DFT results

1. tetragonal CdSn$_{4}$Se$_{5}$ (I4/m, #87): DFT-PBEsol (remark: without LO-TO splitting) highest zone-center phonon 137 cm-1
2. hexagonal SrPtGa (P6$_{3}$/mmc, #194): MS2 theoretical band gap 0.00 eV